Formula, Symmetry, Method, Remark, Mean atomic volume [Å³/atom]
Fe2PtAlC, P4/mmm, MS-PBEl, doubtful: the cell isn't fully relaxed, 11.8